DFT results

* monoclinic HfO2 [P21/c], In on Hf's site next to Si on Hf's site, charge -1, atom: O with 1 Si at 1.63 Å, 1 Hf at 2.04 Å and 1 In at 2.23 Å, 1.6 Å from the defect: r2SCAN meta-GGA O Bader charge q (ground state) -1.48 e, Bader charge difference Δq of O (defective minus pristine crystal) -0.19 e
* reaction Ta((CH3)3CN)(N(CH3)2)2(NH3)* → Ta((CH3)3CN)(N(CH3)2)2(NH2)* + H* on N-terminated ε-TaN(10-11): optB88-vdW//rev-vdW-DF2 (remark: this method puts whole depositions too far uphill) reaction energy with each species adsorbed separately -1.50 eV
* Zr–N bond cleavage in Zr(OH)3-NH2 (a cluster model of an oxidized zirconium nitride surface) by H3PO4 in aqueous solution, pathway other than the lowest located, new ligand first coordinates at the metal center, 3 additional waters treated explicitly, 1 molar etchant: PBE0-D3(BJ)/SMD//B3LYP-D4 (remark: this method missed its lab check; the metal has fewer neighbors than in many solids, so may react far more easily than its film; the metal may hold too few waters; ωB97M-V's barriers on metals are below measured ones) activation free energy at 25 °C (largest rise from the reactants or any earlier minimum) 61.4 kJ/mol
* 4H-SiC [P63mc], F on C's site next to vanadium (V, which isn't a vacancy) on Si's site, 4H polytype, charge +1, spin 3/2, on the hexagonal site of C and the quasi-cubic site of Si, about C1 symmetry, nucleus: F with 2 Si at 1.91 Å and 1 V at 2.05 Å, part of the defect, 2.05 Å from the atom with the most spin: PBEsol on HSE06 geometries (remark: this charge is never the stable one; a state with opposed spins is lower; the ground state is unsure) net unpaired spin inside the atomic Voronoi polyhedron 0.148 electrons
* Al(iPr-amd) adsorbed on Al-terminated Ni2Al3(10-11), iPr-amd: N,N'-diisopropylacetamidinate: optB88-vdW//rev-vdW-DF2 (remark: the same calculation in rev-vdW-DF2 missed its lab check) E_form using solid Al and CH4, NH3 and H2 gases as references 4.44 eV
* (110) surface of molybdenum, initially bare, with 4.8 nitrogen atoms added per square nanometer, recoil ejection of MoN from the surface, MoN kicked as a unit along the outward surface normal, shared ligands included, bound by 10 Mo-Mo, 1 Mo-N and 2 N-Mo bonds, Mo 0.94 Å below the topmost atom, 0.84 nm² supercell, T = 0 K, one 10.92 eV recoil trajectory: r2SCAN molecular dynamics angle between the flight direction and the surface normal as the Mo comes clear 38 °, lateral kinetic energy of the Mo atom as it clears the surface 0.22 eV, E_kin of the slab at the instant the ejected Mo clears the surface 2.10 eV, displacement of the most displaced slab atom as the molybdenum atom clears the surface 0.95 angstrom
* amorphous Ga-Zn oxide (Ga:Zn = 1:1), O atom (of those within 4 Å) whose 1s level changes most at an O vacancy (charge 0): r2SCAN with half a core hole (remark: such values missed their lab check; a learned potential made the glass; some sites include a lasting rearrangement of the glass) 1σ spread of the O K-edge absorption centroid over 32 sites 0.22 eV, center of gravity of the O K-edge absorption between 528 and 548 eV, averaged over the 10 sites with 2 Ga and 1 Zn nearest neighbors (1 eV broadening, calibrated against the experimental ZnO peak) 538.99 eV, center of gravity of the O K-edge absorption between 528 and 548 eV, averaged over the 6 sites with 2 Ga and 2 Zn nearest neighbors (1 eV broadening, calibrated against the experimental ZnO peak) 539.16 eV, 4-site mean of the normalised first moment M1/M0 of the O K-edge XAS for absorbers bonded to 3 Ga (528–548 eV integration window, 1 eV broadening, calibrated against the measured ZnO peak) 539.20 eV, center of gravity of the O K-edge absorption between 528 and 548 eV, averaged over the 6 sites with 1 Ga and 2 Zn nearest neighbors (1 eV broadening, calibrated against the experimental ZnO peak) 538.98 eV, center of gravity of the O K-edge absorption between 528 and 548 eV, averaged over the 5 sites with 1 Ga and 3 Zn nearest neighbors (1 eV broadening, calibrated against the experimental ZnO peak) 538.92 eV
* ZrSiO4 [I41/amd], P on Si's site next to a vacancy of O, charge -3: r2SCAN meta-GGA (remark: such values missed their lab check) initial-state ΔBE(O 1s) vs. defect-free crystal (single atom at r = 1.5 Å from defect center) -0.60 eV, O 1s binding energy shift from the defect-free crystal in the initial-state approximation, for one atom 2.1 Å from the defect centre (lower value of 2 site types at this distance) -2.21 eV, O 1s BE(defective) − BE(pristine), initial state only, single atom, higher-valued of 2 kinds of site at 2.1 Å from the defect centre -2.04 eV, initial-state contribution to the O 1s XPS binding-energy shift from the pristine crystal, averaged over 2 atoms 3.2 Å from the defect centre -0.81 eV, initial-state ΔBE(O 1s) vs. defect-free crystal (single atom at r = 3.3 Å from defect center) -0.68 eV, initial-state ΔBE(Si 2p) vs. defect-free crystal (single atom at r = 3.4 Å from defect center) -0.78 eV
* adatom on Co(0001), reaction Co(hfac)2* → Co(hfac)2(g) at the added Co atom (originally bonded to 3 Co), simulation cell with a 1.31 nm² cross-section parallel to the surface: RPBE//r2SCAN+rVV10 (remark: not checked against measurements; another spin state is close in energy; crowded by its periodic images) energy to desorb the etch product -1.51 eV
* Ti_Si at the Σ9 (221)[1-10] STGB in fluorite-type CoSi2, solute coverage of 2.36 nm⁻²: PBEsol + Landauer transport (remark: the same calculation in r2SCAN missed its lab check on pure metals' clean boundaries; the solute changed the boundary's structure; may not be converged) solute-induced increase in specific grain boundary resistance 0.58 fΩ m², specific resistance (resistance × area) 2.48 fΩ m², R̄ 67.0 %, Landauer–Büttiker conductance per unit area 0.2703 ×10¹⁵ S/m²
* OH-terminated m-ZrO2(-111) (4.5 bridging OH nm⁻²), surface O atom (bonded to H and Zr, and to C of the adsorbate; donating an H bond to O; 0.5 Å above the adsorbate-free surface's top heavy atom) beside intact adsorbed acetone, adsorbate coverage of 0.75 per nm²: r2SCAN+rVV10 (remark: a bond of the surface opens) O-H bond distance 0.98 angstrom, O-Zr bond distance 2.37 angstrom, interatomic distance of the O-C bond (substrate to adsorbate) 1.48 angstrom, r(H···O) as hydrogen-bond donor 1.91 angstrom
* shorted FeCAP made of (001)-oriented Pca21 ZrO2 and W(110) electrodes, 8 cation planes thick, bcc W strained to fit the film, abrupt single-domain model, polarization counted from cubic fluorite, with 1 O removed for each outermost cation at its top interface, polarized away from the top interface: TASK on r2SCAN+rVV10 geometries (remark: not checked against measurements) electric field across the film thickness (negative when opposing the polarisation) 3.9 MV/cm